DFT results

- TiRuO$_{4}$ (No. 65), (010) surface plane, 13.2 Å film: DFT-PBEsol magnetic moment per atom 0.11 μB per atom
- ordered Ge$_{0.625}$Si$_{0.375}$ (No. 156), H$_\text{i}$ (q = 0) defect, 32-atom cell, Ge-rich: MS2 (remark: doubtful: it includes the strain energy of another functional's geometry) formation enthalpy 1.62 eV
- Cs$_{2}$Se (No. 62), (001) surface plane, 10.7 Å film: HSE06@PBE computed E$_{g}$ (direct) 2.375 eV
- TaSTe (No. 160), sheet, 1 layer: DFT (r2SCAN) average DOS within approximately ±0.2 eV of the Fermi level 0.726 states/eV per atom